Computed values

Q: What does ωB97X-D3(BJ) give for gaseous Hf(OEt)4 (name: tetraethoxohafnium)?
A: The distance from the Hf centre to the nearest ligand O atom is 1.929 Å, the max. central atom-ligand distance d(Hf-O) is 1.940 Å, the O-Hf-O bond angle (min.) is 108 degrees and the widest angle at hafnium between two Hf–O bonds is 110 degrees.